Computed values

[HSE06 hybrid DFT] AsSnTe3 (R3m, no. 160), two-dimensional crystal, 1L nanosheet: N(E) within ~0.2 eV of EF = 0.430 states/eV per atom
[DFT-LDA] WPt2 (Immm): N(E) within ~0.2 eV of EF = 0.560 states/eV per atom, average Fermi velocity = 5.613 10⁵ m/s
[optB88-vdW] CNbTa3 (C2/m, no. 12), (110) surface plane, d_slab = 12.5 Å: N(E) within ~0.2 eV of EF = 0.782 states/eV per atom
[DFT (PBEsol)] Ge2NbSc2Ta, film, in (001) orientation,, with a thickness of about 15 Å: N(E) within ~0.2 eV of EF = 0.873 states/eV per atom
[AM05] CaPtSn (P-62m, no. 189), (10-10) surface plane, d_slab = 12.7 Å: N(E) within ~0.2 eV of EF = 0.491 states/eV per atom
[HSE06 hybrid DFT] Hf4ZrC5 (I4/m), (110) surface, 20.7 Å film: N(E) within ~0.2 eV of EF = 0.088 states/eV per atom
[DFT-LDA] Heusler Fe2GeMn: N(E) within ~0.2 eV of EF = 1.038 states/eV per atom, average Fermi velocity = 1.352 10⁵ m/s, spin polarization near EF = 94.22 %, highest spin moment of any atom = 2.405 μB
[HSE06 hybrid DFT] Cr2PdTe6 (P-31m), sheet, 1 layer: N(E) within ~0.2 eV of EF = 0.227 states/eV per atom, spin polarization near EF = 14.87 %, highest spin moment of any atom = 3.248 μB
[WC] Ag2Pd (I4/mmm, no. 139): N(E) within ~0.2 eV of EF = 0.355 states/eV per atom, average Fermi velocity = 8.803 10⁵ m/s
[r2SCAN meta-GGA] PRhTa (Pnma, no. 62), (001) surface plane, d_slab = 7.1 Å: N(E) within ~0.2 eV of EF = 0.677 states/eV per atom
[HSE06 hybrid DFT] AgAu2GaSc4 (R-3m, no. 166), (11-20) surface plane, d_slab = 11.9 Å: N(E) within ~0.2 eV of EF = 0.564 states/eV per atom
[LDA (VWN)] BiCa2Pd2 (P4/mbm, no. 127), (100) surface plane, d_slab = 11.6 Å (remark: doubtful): N(E) within ~0.2 eV of EF = 0.432 states/eV per atom
[DFT (PBEsol)] Ag2Au3In2 (C2/m, no. 12), (100) surface plane, d_slab = 9.2 Å: N(E) within ~0.2 eV of EF = 0.320 states/eV per atom
[r2SCAN-L] CuRh3 (P-6m2, no. 187): N(E) within ~0.2 eV of EF = 1.501 states/eV per atom, average Fermi velocity = 3.090 10⁵ m/s
[optB88-vdW] CaGa3Ir (I4mm, no. 107), (100) surface plane, d_slab = 6.3 Å: N(E) within ~0.2 eV of EF = 0.514 states/eV per atom
[optPBE-vdW] Co4Pd (R-3m, no. 166), (10-11) surface plane, d_slab = 8.8 Å: N(E) within ~0.2 eV of EF = 1.120 states/eV per atom, spin polarization near EF = -70.82 %, highest spin moment of any atom = 1.913 μB
[DFT (PBEsol)] MgSb2Sn2 (Cmc2_1, no. 36), (110) surface plane, d_slab = 9.1 Å (remark: doubtful): N(E) within ~0.2 eV of EF = 0.391 states/eV per atom
[DFT (PBEsol)] Bi2HgSn2 (P4/mbm, no. 127), (100) surface plane, d_slab = 12.9 Å: N(E) within ~0.2 eV of EF = 0.357 states/eV per atom
[r2SCAN+SOC] BiHf2SbTi2 (I4mm, no. 107): N(E) within ~0.2 eV of EF = 0.599 states/eV per atom
[r2SCAN meta-GGA] Al4CoIr2 (R-3m, no. 166): N(E) within ~0.2 eV of EF = 0.517 states/eV per atom
[HSE06 hybrid DFT] Ni3Si4Ti2 (P-3m1, no. 164), (11-20) surface plane, d_slab = 7.6 Å: N(E) within ~0.2 eV of EF = 0.311 states/eV per atom
[DFT (PBEsol)] Hf3Zn2 (P4/mmm, no. 123): N(E) within ~0.2 eV of EF = 0.592 states/eV per atom, VRH shear modulus G = 51.13 GPa, Hill Young's modulus EH = 134.7 GPa, C11 = 171.9 GPa, C12 = 88.71 GPa, C13 = 111.3 GPa
[EV93] B2CaIr2, film, in (010) orientation,, ≈9 Å thick, Ca → Sr substitution at the outermost Ca sites: N(E) within ~0.2 eV of EF = 0.406 states/eV per atom
[DFT-LDA] BPd6Y2 (R-3m, no. 166), (0001) surface plane, d_slab = 9.3 Å: N(E) within ~0.2 eV of EF = 0.385 states/eV per atom
[r2SCAN+D3(BJ)] S4SnW (C2/m, no. 12), two-dimensional crystal, 2 ML: N(E) within ~0.2 eV of EF = 0.251 states/eV per atom
[r2SCAN meta-GGA] BaCaInZn (F-43m, no. 216), (110) surface plane, d_slab = 13.9 Å (remark: doubtful): N(E) within ~0.2 eV of EF = 0.831 states/eV per atom
[r2SCAN+rVV10] AlMgNiPt (F-43m, no. 216): N(E) within ~0.2 eV of EF = 0.475 states/eV per atom, average Fermi velocity = 6.736 10⁵ m/s
[HISS+SOC] BaPt4Si4, film, in (100) orientation,, roughly 13 angstroms thick, using the ordered phase's crystallographic axes, outermost platinum atoms replaced by iridium (remark: doubtful): N(E) within ~0.2 eV of EF = 0.238 states/eV per atom
[DFT (PBEsol)] CaGa2PtRh (P4/nmm, no. 129) (remark: doubtful): N(E) within ~0.2 eV of EF = 0.354 states/eV per atom
[HISS] AsFr3 (P6_3/mmc, no. 194): N(E) within ~0.2 eV of EF = 0.428 states/eV per atom
[HSE06 hybrid DFT] Ti3Al (I4/mmm): N(E) within ~0.2 eV of EF = 0.588 states/eV per atom, average Fermi velocity = 3.511 10⁵ m/s
[r2SCAN meta-GGA] VW, film, in (001) orientation,, parent-cubic {110} orientation, thickness of about 9 Å, with replacement of the outermost vanadium by titanium: N(E) within ~0.2 eV of EF = 0.969 states/eV per atom